DFT results

Crystal; Symmetry; Theory; Formation energy [eV per atom]
CaCu3La; Cmcm, #63; r²SCAN; -0.15
Ag2Au3Cu3; Immm, #71; r²SCAN; -0.02